We ran r2SCAN meta-GGA on TiTa3C4 [Cmmm] and found that its density ρ is 12.19 g/cm^3, its energy above the convex hull of competing phases is 5 meV/atom, its cohesive energy per atom is 8.15 eV/atom and its DOS at the Fermi level is 0.30 per eV per atom.

When Tm2GeS [I41/amd] is calculated with r2SCAN meta-GGA, the density ρ is 8.29 g/cm^3, the energy above the convex hull of competing phases is -28 meV/atom and the DOS at the Fermi level is 0.13 per eV per atom.